Crystal, Symmetry, Case, Method, Remark, Result, measured
Ga3Al2BAs6, P3m1, +1.6% biaxial strain in the (0001) plane, M11-L, -, calculated smallest direct gap 0.319 eV, -
wadsleyite (Mg2SiO4), -, -, evGW0@r2SCAN, -, calculated smallest direct gap 8.117 eV, "Mg2SiO4 (forsterite, Pnma): band gap 8.4 eV (single crystal)"
TaCa3N3, "Cmcm, No. 63", -, HSE06, -, calculated smallest direct gap 1.217 eV, -
GaY4As5, "Imm2, No. 44", -, HISS+SOC, -, calculated smallest direct gap 2.247 eV; hole mass (harmonic mean over directions) 0.967 m_e, -
NaLiAg2HfS4, P-42m, +2% biaxial strain in the (001) plane, DSH, -, calculated smallest direct gap 4.795 eV, -
Be4Se3O, "P-43m, No. 215", uniaxial strain ε = +2% along [110], N12, -, calculated smallest direct gap 1.658 eV, -
GeSi5C2, Pmm2, -, HSE06, doubtful, calculated smallest direct gap 0.437 eV, -
Zn4HgS2Se3, "R3m, No. 160", -, HISS, -, calculated smallest direct gap 2.295 eV; hole mass (harmonic mean over directions) 0.377 m_e, -
HfCaO3, "Imma, No. 74", -, LDA, -, calculated smallest direct gap 4.048 eV, -
Cd2La4SrBaO10, "I422, No. 97", -, HISS, -, calculated smallest direct gap 5.121 eV, -
LuYLi6As4, "C2/m, No. 12", (100) in-plane biaxial strain of +1%, HSE06, -, "calculated smallest direct gap 0.654 eV; energy relative to the unstrained cell 1.605 meV/atom; mean in-plane stress, positive in tension 1.478 GPa", -
GeSiC2, "P-6m2, No. 187", external pressure of 3 GPa, DD-RSH-CAM, -, calculated smallest direct gap 2.263 eV, -
Ruddlesden–Popper Ti2Sr3O7, "I4/mmm, No. 139", "(001) biaxial strain, ε_∥ = +1.6%, ε_⊥ = 0", HSE06, -, calculated smallest direct gap 3.667 eV, -
Zn4BeSeTe4, "Imm2, No. 44", (100) in-plane biaxial strain of +1%, r2SCAN+D3(BJ), -, calculated smallest direct gap 1.811 eV, -
rock-salt BaO, -, (110) in-plane biaxial strain of +1%, LDA, -, calculated smallest direct gap 1.783 eV, "unstrained BaO (NaCl type, Fm-3m): smallest direct gap 3.98 eV (single crystal, 2 K, direct gap at X point)"
AlIn3P3Sb, "Pmm2, No. 25", "(100) biaxial strain, ε_∥ = +3%, ε_⊥ = 0", HSE06, -, "calculated smallest direct gap 0.750 eV; energy relative to the unstrained cell 21.89 meV/atom; mean in-plane stress, positive in tension 4.155 GPa", -
ZnAl4As4S, R3m, -, GAM, -, calculated smallest direct gap 1.436 eV, -
γ-InSe, -, -, GW (G0W0 from HSE06), -, calculated smallest direct gap 1.599 eV, smallest direct gap 1.35 eV (rhombohedral)
AlGa2BAs4, "I-42m, No. 121", -, PBEsol+D3(BJ), -, calculated smallest direct gap 0.990 eV, -
wurtzite MgTe, -, -, DD-RSH-CAM, -, calculated smallest direct gap 3.649 eV, "band gap 3.49 eV (β, wurtzite, direct)"
Na2PH, I4mm, on the lattice of Na2AsH, HSE06, -, calculated smallest direct gap 2.016 eV, -
RbTlPdF3Br, Pm, +2% biaxial strain in the (001) plane, evGW0@r2SCAN, -, calculated smallest direct gap 4.734 eV, -
c-BAs, -, -, HSE06, -, calculated smallest direct gap 4.126 eV, "smallest direct gap 4.12 eV (298 K, ellipsometry)"
Sn7Se2Te5, "C2/m, No. 12", -, vdW-DF3-opt2, doubtful: the gap is so narrow that the bands may be crossed or inverted, calculated smallest direct gap 0.073 eV, -